Computed values

## NbTeSe, ultrathin sheet
PBE results
remark: doubtful
vacuum work function: 5.37 eV

## WNbS3Se, ultrathin sheet, uniaxially strained in-plane by -1.5%, normal to a shortest lattice vector
LDA results
remark: doubtful
vacuum work function: 6.06 eV

## Sn2S3Se, ultrathin sheet, at the lattice parameters of Mo2S3Se
PBEsol results
remark: doubtful
vacuum work function: 5.23 eV

## Zr2HfSnTe8, sheet
LDA results
vacuum work function: 5.42 eV

## ReMoTe4, sheet
PBEsol results
vacuum work function: 4.43 eV

## TiSSe, sheet
revPBE results
vacuum work function: 5.38 eV

## WPtTe4, sheet
HSE06 results
remark: doubtful: this k-mesh is coarse for a metal
vacuum work function: 4.29 eV

## NbWTe4, ultrathin sheet
r²SCAN results
vacuum work function: 5.04 eV

## tantalum disulfide, ultrathin sheet
PBE results
vacuum work function: 5.91 eV

## ZrTiSe2Te2, ultrathin sheet
PW91 results
remark: doubtful
vacuum work function: 5.02 eV

## carbon, ultrathin sheet, isotropic in-plane strain of +1.2%
PBEsol results
remark: doubtful
vacuum work function: 4.41 eV

## germanium, ultrathin sheet
PBEsol results
remark: doubtful
vacuum work function: 4.78 eV

## HfTiSe4, ultrathin sheet
LDA results
remark: doubtful
vacuum work function: 5.52 eV

## PdTa2S5Se, ultrathin sheet
PBEsol results
remark: doubtful
vacuum work function: 5.48 eV

## Zr2VSe6, ultrathin sheet
HSE06 results
remark: doubtful: this k-mesh is coarse for a metal
vacuum work function: 5.77 eV

## Hf2Zr2Se4Te3S, ultrathin sheet
PBEsol results
remark: doubtful
vacuum work function: 5.01 eV